Simulation summary

PET-MAD-S 1.6 (machine-learned potential) predicts that HAlO2 (Pnnm, #58) has an energy relative to the Pa-3 phase of -135.0 meV/atom.
revPBE+D3(BJ) gives magnesium difluoride (Imma, #74) (starting space group Imma) an energy relative to the Pa-3 phase of 183.3 meV/atom.
rSCAN gives γ-platinum dibismuthide (remark: doubtful: it includes the strain energy of another functional's geometry) an energy relative to the Pa-3 phase of 33.09 meV/atom.
LDA gives CuBr (P63mc) (remark: doubtful: it includes the strain energy of another functional's geometry) an energy relative to the Pa-3 phase of -26.13 meV/atom.
rSCAN predicts that iridium(IV) oxide (P42/mnm, #136) (remark: doubtful: it includes the strain energy of another functional's geometry) has an energy relative to the Pa-3 phase of -79.99 meV/atom.